First-principles data

1. amorphous ternary In-La-O oxide, In:La = 5:1 by atom count: TASK (remark: a learned potential made the glass; not checked against measurements) mean m*$_e$ (electron effective mass) 0.310 m0